DFT results

## GaP, vacancy-Zn pair (v_P–Zn_Ga), charge +1, spin 1/2, about C3v symmetry, nucleus: P with 4 Ga at 2.32 to 2.39 Å, 2.32 Å from the atom with the most spin, mean of 3 alike
HSE06 hybrid DFT results
remark: this charge is never the stable one; the isotropic part lacks core polarization
principal ³¹P hyperfine value (smallest in size): 0.67 MHz
principal ³¹P hyperfine value (middle in size): 2.46 MHz
principal ³¹P hyperfine value (largest in size): 23.9 MHz